DFT (PBEsol) run on O interface diffusion at the Rh(111) ∥ α-Al₂O₃(0001) CSL interface (Al-terminated), periodic interface cell with 3:1 surface cells, 30° between the lattices, Al₂O₃ strain -2.2% × -2.2% (remark: the same calculation in r2SCAN missed its lab check; an idealized interface; some host atoms leave their sites in the lowest form; the cell's two interfaces act on each other across the thin layer) finished: relative energy of interstitial O, referenced to the most stable O state there = 0.00 eV
r2SCAN meta-GGA run on grain-boundary diffusion of O along the (101̄2)[12̄10] symmetric tilt boundary of hcp Ti (remark: this method missed its lab check; the host has moments that may be an artifact; not relaxed in its magnetic state) finished: relative energy of interstitial O, referenced to the most stable O state there = 0.00 eV